{"compound": "Ti₄CrN₄", "space_group": "I4/m, no. 87", "method": "HSE", "net spin moment [μ_B/atom]": 0.2}
{"compound": "ReCl₆ (rhenium(VI) chloride)", "space_group": "P3̄1m, no. 162", "system": "+1% biaxial strain parallel to (0001)", "method": "LDA", "net spin moment [μ_B/atom]": 0.0}
{"compound": "Bi₃RuSc₂O₉", "space_group": "P3̄m1, no. 164", "method": "r²SCAN", "net spin moment [μ_B/atom]": 0.1}
{"compound": "Fe₁₄CoNi", "space_group": "I4/mmm, no. 139", "system": "-1% biaxial strain parallel to (001)", "method": "GGA-PBEsol", "net spin moment [μ_B/atom]": 2.2}
{"compound": "NpSO5", "system": "sheet", "method": "HISS", "net spin moment [μ_B/atom]": 0.1}
{"compound": "V₂CrIr₉", "space_group": "P4/mmm, no. 123", "method": "optB88-vdW", "net spin moment [μ_B/atom]": 0.1}
{"compound": "Ca₄FeNi₂C₅", "space_group": "C2/m, no. 12", "system": "-1.5% biaxial strain parallel to (001)", "method": "r²SCAN", "remark": "not the ground state", "net spin moment [μ_B/atom]": 0.2}
{"compound": "Fe₅Co₆Ga", "space_group": "Cmmm, no. 65", "method": "r²SCAN", "net spin moment [μ_B/atom]": 2.1}